Computed values

formula & case & theory & remark & equilibrium charge state over the entire bandgap of amorphous InGa3Zn2O8 [e] \\
\hline
near-interfacial Li_i defect in an a-Al2O3/a-InGa3Zn2O8 stack & 0.6 Å into the amorphous Al2O3 from interface 2, bonded to 1 Al + 5 O at charge +1 & hybrid DFT (HSE06) & one site in one model; shallow levels aren't counted & 1 \\